DFT results

Q: What does HSE06 give for diffusion of the As interstitial or interstitialcy along the Σ5 (310)[001] symmetric tilt grain boundary in diamond-cubic Si (charge state 0) (remark: not checked against measurements)?
A: The ΔE$_{seg}$ (reference: same defect in bulk Si, < 0 favors segregation) is -1.52 eV.